r2SCAN+rVV10 predicts that the reaction O-H* + O-Ti(OiPr)3* → (O)2Ti(OiPr)2* + iPrOH (later ligand exchange; following O-H* + Ti(OiPr)4 → O-Ti(OiPr)3* + iPrOH; the grafted Ti is bonded to two O of the surface) on hydroxylated m-HfO<sub>2</sub>(-111) (2.3 terminal OH nm⁻², 2.3 bridging OH nm⁻²) (cell cross-section 1.31 nm² parallel to the surface) has a H-O distance at the transition state (a bond that the reaction forms) of 1.11 Å, a O-H distance at the transition state (a bond that the reaction breaks) of 1.36 Å, a Ti-O distance at the transition state (a bond that the reaction breaks) of 2.14 Å and a lower bound on the transition state's imaginary frequency of 87 cm-1.